{"compound": "MgSbF5", "space_group": "P2_1/c, no. 14", "system": "substitutional tin on the magnesium site", "method": "r2SCAN, against HSE06's band edges", "donor level below the CBM [eV]": 3.47, "depth of the deepest CTL from the closest band edge [eV]": 2.13}